Calculated properties

Within PBEsol ΔSCF on HSE06 geometries, a Si atom (bonded to 3 O at 1.60 to 1.63 Å and 1 S at 2.10 Å; bonded to the added S; 2.2 Å into the amorphous SiO2 from the interface) at an N dangling bond (backed by two Si) with S in place of the N (charge 0; 2.1 Å into the amorphous SiO2 from the interface) in a stack of SiO2/Si(001) system with nitrogen incorporation (remark: atoms' shifts narrowly missed their lab check; one small model of the interface; the frozen core made Si's shifts 12% too large in test molecules) is found to have a change in the same atom's Si 2p binding energy on introducing the defect of 0.05 eV, an initial-state contribution to the Si 2p core-level shift relative to the same atom without the defect of 0.30 eV and a final-state component of the Si 2p CLS vs. the same atom in the defect-free cell of -0.25 eV.